[DFT (PBEsol)] trigonal Al₆GaBAs₈ in P3m1: formation enthalpy = -0.27 eV atom⁻¹
[SCC-DFTB (tight binding)] hcp Ag in P63/mmc, (11-20) surface, 5.7 Å film: D(E) averaged from about 0.2 eV below to about 0.2 eV above EF = 0.296 states/eV per atom
[DFT (r2SCAN)] rhombohedral In₃AlP₂As₂ in R3m: calculated largest eigenvalue gap in the neighborhood of the Fermi level = 0.732 eV, calculated HOMO-LUMO gap = 0.732 eV
[DFT (PBEsol)] (110) tetragonal CrTiN₂ surface in P4/mmm, 8.3 Å film: magnetic moment per atom = 0.66 μ_B/atom
[DFT (r2SCAN)] tetragonal HfZrSi₂O₈ in I4̄: V/N = 9.8 Å3/atom
[DFT (PBE)] tetragonal RuNiAgAl₂ in I4mm, neutral Al_Ag, 25-atom cell: average outward displacement of the defect's nearest neighbors = -0.030 Å, maximum atomic displacement in the host lattice = 0.123 Å
[revPBE+D3] (112̄0) rhombohedral Sr₂Cl₂BrI surface in R3m, 9.6 Å film: calculated band gap Eg = 4.04 eV
[HSE06@PBE] cubic GeSi₇ in P4̄3m: calculated largest eigenvalue gap in the neighborhood of the Fermi level = 0.960 eV, calculated HOMO-LUMO gap = 0.960 eV
[DFT (PBE)] (100) orthorhombic CuSe₂ surface in Pnnm, 12.7 Å film: E_surf = 0.36 J/m2
[DFT (r2SCAN)] cubic TiW in Pm3̄m, neutral Vac_W, 32-atom cell: average outward displacement of the defect's nearest neighbors = -0.047 Å, maximum atomic displacement in the host lattice = 0.139 Å
[DFT (PBE)] TaMoS4, P substituting for S (next to 1 Mo and 2 Ta) in a sheet, 4.17% P: thickness excluding van der Waals radii = 3.175 Å, average bond length at the dopant site (3 nearest neighbors) = 2.448 Å, areal strain based on area per atom = -0.002 %
[DFT (r2SCAN)] PdPtTe₂S₂, 2D form: electron affinity (EA) = 3.85 eV